DFT results

YSc2N3 (Cmcm), O substituting for N (next to 5 Sc and 1 Y), 1 in 12
functional: GGA-PBE
remark: doubtful
substitution energy E_sub: -3.15 eV